DFT results

* a-InGaZnO4 at a low density of 5.53 g/cm³, In atom (bonded to 5 O; 3.02 Å from the defect) at an O vacancy holding one H (charge +1; as H on metal; the missing O was bonded to 3 In and 1 Ga; nearest metals Ga at 1.9 Å, In at 2.3 Å, In at 2.4 Å, In at 2.5 Å and In at 3.0 Å): r²SCAN (remark: not checked against measurements; a learned potential made the glass; without the cell's charged background, about 0.2 eV higher per unit of positive charge; with the core hole its sign may differ) initial-state In 1s core-level binding energy shift relative to the In average in the defect-free film -0.15 eV, ΔEB(In 1s, initial state) with respect to the same site in the defect-free cell 0.13 eV